Task: estimate the DLPNO-CCSD(T)/CBS//B3LYP-D4 plus ωB97M-V/SMD solvation result for the aqueous cleavage of the Si-Si bond of SiH2F-SiH3 (a cluster model of silicon) by acid hydrolysis with H3O⁺ (3 further explicit waters, etchant at 1 mol/L, associative path) (remark: this method missed its lab check; the change with temperature is unreliable; probably too high, as the hydronium must stay beside the bond).
Answer: log10 of the Eyring rate constant per bond (s⁻¹) at 80 °C and 1 M etchant -13.9 and log10 of the Eyring rate constant per bond (s⁻¹) at 160 °C and 1 M etchant -10.8

Task: estimate the harmonic transition-state theory on rev-vdW-DF2 result for the reaction [CH3][N]1[SiH]2[N]([CH3])[C]12[CH3]* → cyclo[C(CH3)(NCH3)N(CH3)SiH]* on Ni/Si-terminated NiSi(010) (axes b < a < c) (remark: this method missed its lab check on barriers; a pose with a barely broken bond is lower; it probably has a faster way to split; further bonds break past the saddle).
Answer: 200 °C forward rate constant, log10(k/s⁻¹) 8.8, 300 °C forward rate constant, log10(k/s⁻¹) 9.7 and 400 °C forward rate constant, log10(k/s⁻¹) 10.3

Task: estimate the LAK on r2SCAN geometries result for an O atom (neighbours In at 2.06 Å (which has 4 O), In at 2.21 Å (6 O), In at 2.24 Å (5 O), In at 2.25 Å (6 O); 2.52 Å from the defect) at an O vacancy (charge +2; the missing O was bonded to 3 In and 1 Zn; nearest metals Zn at 2.2 Å, In at 2.4 Å, In at 2.5 Å, In at 2.6 Å and In at 3.0 Å) in amorphous In-Ga-Zn oxide (In:Ga:Zn = 5:1:3) (remark: such values missed their lab check; a learned potential made the glass).
Answer: NQCC C_Q for ¹⁷O -1.72 MHz and quadrupole asymmetry parameter η 0.69

Task: estimate the HSE06 on r2SCAN geometries result for an O atom (bonded to 2 In and 1 Zn; 2.99 Å from the defect) at an O vacancy with one H 4.0 Å away (charge -1; as H on metal; the missing O was bonded to 4 In; the metals nearest to the vacant site are In at 1.7 Å, In at 1.9 Å, In at 2.0 Å, Zn at 3.7 Å and Ga at 3.8 Å) in amorphous In-Ga-Zn oxide (In:Ga:Zn = 4:1:1) (remark: such values missed their lab check; a learned potential made the glass; metals trap two of the electrons, and in HSE06 such forms are almost never as stable as charge +1).
Answer: NQCC C_Q for ¹⁷O 5.88 MHz

Q: What does r2SCAN give for an In atom (bonded to 6 O; to 5 O without the defect; 3.87 Å from the defect) at interstitial H (charge -1; as H on metal; nearest metals Ga at 1.8 Å, In at 1.9 Å, In at 3.0 Å, In at 3.6 Å and In at 3.7 Å) in indium gallium oxide (amorphous, 1 In per 1 Ga) (remark: such values missed their lab check, which had only other elements; a learned potential made the glass; usually not the lowest form at this charge; includes a lasting rearrangement of the glass)?
A: The quadrupole coupling constant C_Q of ¹¹⁵In is 155 MHz and the quadrupole asymmetry parameter η is 0.59.

Task: estimate the r2SCAN result for Ir on Si's site in 3C-SiC (F-43m) (net spin 0 μB at charge +1 and 1 μB at charge 0) (remark: such values missed their lab check).
Answer: structural relaxation energy of the q = +1 state from the atomic positions of the q = 0 state 0.26 eV, S (q = +1, from the q = 0 geometry) 3.6, ħΩ (charge +1, +1/0 configuration coordinate) 60 meV, structural relaxation energy of the q = 0 state from the atomic positions of the q = +1 state 0.24 eV, S (q = 0, from the q = +1 geometry) 3.3 and ħΩ (charge 0, +1/0 configuration coordinate) 59 meV

Q: What does RPBE give for tin at the coincidence-lattice interface of molybdenum (110) with the tantalum-terminated (0001) face of WC-type TaN (A = 1.05 nm² per solute, coincidence lattice of 15:14 surface meshes, azimuthal rotation 0.4°, TaN strained by 1.4% and -0.7%) (remark: not checked against measurements; an idealized interface, with no sites tried inside the TaN)?
A: The ΔE_seg for the most stable segregation site, bulk Mo substitutional reference (negative = attractive) is -0.40 eV.

Q: What does transition-state theory with Eckart tunneling on r2SCAN-D4//ωB97X-D3(BJ) give for the gas-phase reaction MoO2Br2 + SiCl(OSiH3)3 → MoO2BrCl + SiBr(OSiH3)3 (second reactant: a molecular model of a chloride; surface modeled: silica) (remark: not checked against measurements)?
A: The log10 of the bimolecular rate constant in cm³/(molecule·s) at 100 °C (high-pressure limit) is -34.1, the log10 of the bimolecular rate constant in cm³/(molecule·s) at 200 °C (high-pressure limit) is -30.5, the log10 of the bimolecular rate constant in cm³/(molecule·s) at 300 °C (high-pressure limit) is -28.1 and the log10 of the bimolecular rate constant in cm³/(molecule·s) at 400 °C (high-pressure limit) is -26.4.

Task: estimate the r2SCAN+rVV10 result for the band of the bend of OH bonded to Hf and two La (the lower in wavenumber of 2 such; one mode per cell) at the reacting site after the step O-H* + O-HfCl3* → (O)2HfCl2* + HCl (earlier: HfCl4 binds at O-H and loses Cl as HCl) on hydroxylated hexagonal La2O3(0001), with 10.0 OH per nm² (1.2 nm² cell) (remark: such values missed their lab check in r2SCAN+rVV10; one of several forms of this termination; the product may have lower forms).
Answer: harmonic vibrational wavenumber ν̃ 601 cm-1 and harmonic wavenumber ν̃ of the deuterated analogue (D instead of H) 446 cm-1

Q: What does LAK on r2SCAN geometries give for an H atom (neighbours In at 1.88 Å (which has 4 O), In at 1.97 Å (4 O); nearest O at 2.73 and 2.85 Å) at an O vacancy holding one H (charge 0; as H on metal; the missing O was bonded to 3 In; nearest metals In at 2.3 Å, In at 2.3 Å, In at 3.0 Å, Zn at 3.2 Å and Ga at 3.2 Å) in amorphous InGaZnO4 of low density (4.75 g/cm³) (remark: a learned potential made the glass; this form is never the stable one in HSE06)?
A: The local s spin magnetization inside the PAW sphere is 0.016 electrons.

Q: What does r2SCAN give for bismuth at the silicon position (BiSi) in titanium disilicide (Cmcm) (most favorable crystallographically distinct site) (remark: not checked against measurements)?
A: The defect formation energy of dissolved Bi, chemical potentials fixed by bulk Bi and bulk Si is 3.01 eV.

Task: estimate the PBEsol ΔSCF on r2SCAN+rVV10 geometries result for a surface Cl atom (bonded to Si; 3.3 Å above the adsorbate-free surface's top heavy atom) beside reacted ClF3 (split into Cl (on Si), 2 × F (on Si) and Cl2FSi (with Cl2Si from the slab, with no bond to the surface)) on Cl/Si(111) (1 ML, one Cl on each top Si) (adsorbed at a surface density of 0.87 × 10¹⁴ per cm²) (remark: other products may be lower).
Answer: Cl 2p3/2 binding energy (referenced to the vacuum level of the adsorbate-free surface, calibrated to one measured line) 206.15 eV